DFT results

HSE06 predicts that a (10-10) slab of La3MnGa3Ge2 (lanthanum manganese gallium germanide) (P-62m) (6.2 Å film) (remark: not the ground state; doubtful: it includes the strain energy of another functional's geometry) has a surface energy per unit area of 1.0 J/m2.
PET-OMat-S (machine-learned potential) predicts that AuAg5Zn6 intermetallic (Cmmm) (remark: without LO-TO splitting) has a highest Γ-point phonon frequency of 164 cm-1.
sX-LDA predicts that a (11-20) slab of Ca2MgO3 (calcium magnesium oxide) (P-3m1) (8.1 Å film) has a theoretical energy gap of 3.2 eV.
LDA gives an Al-on-Si substitution (site 9 of 10) in Ge1 Si10 Sn1 (P3m1) (1 in 40) (remark: doubtful: it includes the strain energy of another functional's geometry) a substitution energy E_sub of 0.3 eV.
GGA-PBEsol gives a (110) slab of L10 VPt (13.2 Å film) a density of states within about 0.2 eV of the Fermi energy of 0.982 states/eV per atom.
OFR2 predicts that Ti3MoNi4Si4 (titanium molybdenum nickel silicide) (Pm) has a density of states within about 0.4 eV of the Fermi energy of 0.625 states/eV per atom.
RPA@r2SCAN predicts that A15 Mo3Pt (Pm-3n) has a formation enthalpy of -0.1 eV atom⁻¹.
r²SCAN gives Ba3SrMg4Ag4 intermetallic (Amm2) a density of 4.612 g cm⁻³, an average nearest-neighbor distance of 3.094 Å, a unit-cell edge length a of 6.662 Å, a unit-cell parameter b of 6.639 Å, a lattice parameter c of 16.74 Å and an average distance between Ba and its 9 nearest neighbours of 3.645 Å.
GGA-PBEsol gives a free-standing 2D crystal of HfZr3S8 (hafnium zirconium sulfide) (P2/m) (1 layer) an ionization energy of 6.5 eV.
r²SCAN gives Ga8 Ir1 La4 Mg2 Rh5 (Fmm2) a mixing energy relative to MgLa2Ir3Ga4 and MgLa2Rh3Ga4 in the P-4m2 structure of 0.230 meV atom⁻¹.
r2SCAN+D3(BJ) gives CuC3NH4I (P-1) a formation enthalpy of -0.2 eV atom⁻¹.
rev-vdW-DF2 predicts that SrGaBi (Pnma) (remark: doubtful: it includes the strain energy of another functional's geometry) has a formation enthalpy of -0.6 eV atom⁻¹.
r2SCAN+rVV10 predicts that a Si-on-Al substitution in MnAl intermetallic (Pm-3m) (1 in 16) has a density of states within about 0.4 eV of the Fermi energy of 0.536 states/eV per atom, a spin polarisation in the vicinity of the Fermi level of -38.09 %, a total spin moment ms of the cell of 50.72 μ_B and a maximum site-projected spin moment of 3.311 μ_B.
AM05 predicts that a Ca-on-Sr substitution in Sr2Al3Sn intermetallic (R-3m) (1 in 8) has a density of states within about 0.4 eV of the Fermi energy of 0.428 states/eV per atom.
r²SCAN gives neutral interstitial O in N1 O2 Ti1 Y1 (I2_12_12_1) (40-atom cell) a largest displacement magnitude among host-lattice atoms of 0.417 Å.
r²SCAN gives a Pd-on-Al substitution in Pt3Al intermetallic (Pm-3m) (12.5% Pd) a unit-cell edge length a of 3.896 Å, a ⟨dNN⟩ (dopant site, 12-fold coordination) of 2.789 Å and a volume change per atom of 0.499 %.
GGA-PBEsol predicts that neutral Se on the Te site (site 5 of 5) in Ge8 S1 Se2 Te5 (Pm) (32-atom cell, from the pure elements) has an energy of formation of -0.2 eV.
r2SCAN+rVV10 predicts that a neutral As vacancy (site 2 of 6) in In2GaAl3As6 (P3m1) (36-atom cell) (remark: doubtful) has a total spin moment ms of the cell of 0.333 μ_B and a maximum site-projected spin moment of 0.036 μ_B.
r²SCAN predicts that a Nb-on-vanadium substitution in tetragonal LaVO4 (1 in 6) has a unit-cell edge length a of 7.490 Å, a lattice parameter c of 6.600 Å, a ⟨dNN⟩ (dopant site, 4-fold coordination) of 1.841 Å and a volume change per atom of 1.488 %.
r2SCAN+rVV10 gives a Cr-on-Mo substitution (next to 6 Se) in Mo3 Nb1 Se4 Te4 (P3m1) (1 in 9) (remark: doubtful: the cells may be in different spin or electronic states, so their differences needn't come from the stated change) a substitution energy E_sub of 0.7 eV.
r2SCAN+D3(BJ) predicts that a Bi-on-Hf substitution (site 4 of 4) in Hf4 Se5 Ta1 Te5 (P3m1) (1 in 12) has a unit-cell edge length a of 3.832 Å, a lattice parameter c of 32.65 Å, a ⟨dNN⟩ (dopant site, 6-fold coordination) of 2.975 Å and a volume change per atom of 1.474 %.
mTASK predicts that the (010) surface of Mg2Pd3As2 (C2/m) (9.2 Å film) has a theoretical energy gap of 0.0 eV.
GGA-PBEsol predicts that a neutral In vacancy (next to 1 N) in In5NP4 (I-4) (30-atom cell, from the pure elements) (remark: doubtful) has an energy of formation of 2.9 eV.
r²SCAN predicts that Mo substituting for V in Ta6VRu (I4/mmm) (1 in 4) has a density of states within about 0.4 eV of the Fermi energy of 0.864 states/eV per atom.
HSE06 predicts that a neutral La vacancy (next to 1 As, 2 Bi and 3 Te) in As1 Bi2 La6 Te3 (P-1) (36-atom cell) has a density of states within about 0.4 eV of the Fermi energy of 0.314 states/eV per atom.
HSE06+D3(BJ) gives a neutral Se vacancy (site 3 of 9) in Pt5Se9Te (P3m1) (45-atom cell, from the pure elements) (remark: doubtful: it includes the strain energy of another functional's geometry) an energy of formation of 2.1 eV.
HSE06 gives a (100) slab of Ti5Si (titanium silicide) (Cmmm) (5.9 Å film) a theoretical energy gap of 0.0 eV.
HSE06 predicts that a neutral Cr vacancy in HfCrAl4 intermetallic (Pmma) (24-atom cell) has a density of states within about 0.4 eV of the Fermi energy of 0.351 states/eV per atom, a spin polarisation in the vicinity of the Fermi level of 2.41 %, a total spin moment ms of the cell of 8.164 μ_B and a maximum site-projected spin moment of 2.994 μ_B.
MACE-MPA-0 (machine-learned potential) gives MnAg3Se4 (manganese silver selenide) (I-42m) a lowest ω_opt(Γ) (< 0 if imaginary) of 34.86 cm-1.
LDA predicts that a (110) slab of Zr2PdAl intermetallic (P4/mmm) (8.5 Å film) (remark: doubtful: it includes the strain energy of another functional's geometry) has a surface energy per unit area of 2.0 J/m2.
PET-OMAD-S (machine-learned potential) predicts that a neutral Si vacancy (7-fold site) in Y3GaSi3 (yttrium gallium silicide) (Imm2) (35-atom cell, from the pure elements) has an energy of formation of 1.9 eV.
r²SCAN predicts that a (100) slab of Fe2P (iron phosphide) (Pnma) (11.0 Å film) (remark: doubtful: it includes the strain energy of another functional's geometry) has a surface energy per unit area of 1.6 J/m2.